CrB4 (Pnnm), (001) surface, 4.2 Å film by PBEsol -> magnetic moment per atom 0.16 μB per atom
Li2ZnGeS4 (Pc), Ga substituting for Ge, 1 in 4 by HSE06 -> computed widest DOS gap near the Fermi level E$_F$ 3.719 eV, computed gap between the highest occupied and lowest unoccupied levels 0.000 eV; vs expt.: undoped Li2ZnGeS4 (β, monoclinic, Pc): band gap 3.49 eV
V4Mo3 (R-3m), (0001) surface, 6.2 Å film by PET-OMAD-S (machine-learned potential) -> surface energy 3.12 J/m²
Pb6S2Se3Te (P-3m1) by LC-ωPBE -> computed widest DOS gap near the Fermi level E$_F$ 4.398 eV, computed gap between the highest occupied and lowest unoccupied levels 4.398 eV
Mo$_5$W$_2$ (No. 139), neutral W on the Mo site (next to 8 W), supercell size: 35 atoms by vdW-DF -> density of states N(E) averaged over approximately E$_F$ ± 0.4 eV 0.609 states/eV per atom
BaCs$_2$I$_4$ (No. 12), (0 1 0) slab, 10.2 Å thick film by r2SCAN -> ionisation energy 5.86 eV
Hg$_3$STe$_2$ (No. 44), (0 1 0) slab, 6.7 Å thick film by Stillinger-Weber (force field) -> surface energy 0.45 J/m²
O$_3$Sr (No. 41), (1 0 0) slab, 14.7 Å thick film by HSE06 -> computed lowest direct band-gap energy E$_{dir}$ 4.453 eV
ordered FrBr$_{0.8}$I$_{0.2}$ (No. 71), (1 0 0) slab, 10.5 Å thick film by HSEsol (remark: doubtful: it includes the strain energy of another functional's geometry) -> surface energy 0.16 J/m²
Mn5Si3-type Zr5Si3 (P63/mcm), Pb substituting for Si, 8.33% Pb by PBEsol -> density of states N(E) averaged over approximately E$_F$ ± 0.4 eV 0.541 states/eV per atom
Fe5Co3 (R-3m), Ru substituting for Fe (next to 5 Co and 3 Fe), 1 in 20 by r2SCAN -> substitution energy 0.59 eV
CuRhV$_6$ (No. 200), neutral vanadium on the Cu site, 32-atom supercell, referenced to the pure elements by HSE06 (remark: doubtful: it includes the strain energy of another functional's geometry) -> defect formation enthalpy ΔH$_f$ -1.09 eV
Ga$_7$InPSb$_7$ (No. 8) by HSE06 -> computed widest DOS gap near the Fermi level E$_F$ 0.750 eV, computed gap between the highest occupied and lowest unoccupied levels 0.750 eV
InLaO$_3$ (No. 74) by HSE06 -> formation energy -2.62 eV atom⁻¹
InN$_3$Sc$_2$ (No. 59), (0 1 0) slab, 6.8 Å thick film by HSE06 -> electron affinity χ 2.16 eV
tetragonal BaO2 (I4/mmm), (100) surface, 20.8 Å film by r2SCAN -> surface energy 1.09 J/m²
Cd$_7$Se$_3$Te$_4$ (No. 1), Br replacing Te (site 2 of 4), 1-in-8 replacement by HSE06 (remark: doubtful: it includes the strain energy of another functional's geometry) -> substitution energy 0.66 eV
AlLi$_5$S$_4$ (No. 11), Ge replacing Al, 1-in-4 replacement by r2SCAN -> computed widest DOS gap near the Fermi level E$_F$ 1.939 eV, computed gap between the highest occupied and lowest unoccupied levels 0.406 eV
BiP$_3$S$_4$Y$_4$ (No. 121) by HSE06 -> formation energy -1.64 eV atom⁻¹
BiHfZr (No. 107), (1 1 0) slab, 10.6 Å thick film by HSE06 -> work function 3.79 eV
AgInPtSc (No. 216), (1 1 0) slab, 7.0 Å thick film by PBEsol -> surface energy 1.20 J/m²
CrPt$_3$ (No. 194), (0001) slab, 11.2 Å thick film by MACE-MPA-0 (machine-learned potential) -> surface energy 1.61 J/m²
FNbO$_3$Rb$_2$, thin (100)-oriented layer, ca. 10 Å thick, outermost rubidium exchanged for potassium by r2SCAN -> computed VBM–CBM gap 0.95 eV
Ir$_3$MgV$_2$ (No. 123) by SevenNet-0 (machine-learned potential) -> C$_{44}$ 77.26 GPa, ν$_{VRH}$ 0.388, isotropic aggregate V$_P$ 4.864 km s⁻¹, v$_t$ (polycrystal) 2.079 km s⁻¹, Debye temperature from elastic wave velocities 286.5 K
Hf$_2$O$_8$TiW (No. 44), (1 0 0) slab, 10.0 Å thick film by HSE06 (remark: doubtful) -> computed VBM–CBM gap 0.95 eV
Al$_2$CaZn$_2$ (No. 129), (1 1 0) slab, 8.3 Å thick film by LDA -> work function 4.03 eV
IrLa$_3$Pt (No. 12) by PBEsol -> lowest zone-center optical phonon frequency (negative if imaginary) 32.43 cm⁻¹
FeNiZn$_2$ (No. 123), (1 1 0) slab, 3.7 Å thick film by PBEsol -> density of states N(E) averaged over approximately E$_F$ ± 0.2 eV 0.581 states/eV per atom, maximum atom-resolved spin moment 2.393 Bohr magnetons
NiPtTiZn (No. 119) by PBEsol -> compression modulus 198 GPa
Cl$_4$F$_2$Rb$_2$V (No. 12), (1 1 0) slab, 5.6 Å thick film by HSEsol -> maximum atom-resolved spin moment 0.813 Bohr magnetons
CdCs$_2$O$_4$Pb (No. 10) by r2SCAN -> mass per unit volume 7.426 g/cc, average distance from each atom to its closest neighbor 2.440 Å, unit-cell edge length a 6.092 Å, b-axis length 3.547 Å, length of lattice vector c 7.024 Å, lattice parameter β (conventional cell) 106.9 deg
Ge$_3$Mn$_4$Rh$_4$Ru$_4$Si (No. 215) by PET-OMat-S (machine-learned potential) -> compression modulus 213 GPa